DFT results

Calculations on PbSiO3 (Pm-3m) with DFT (PBEsol) yield a calculated bandgap of 1.49 eV.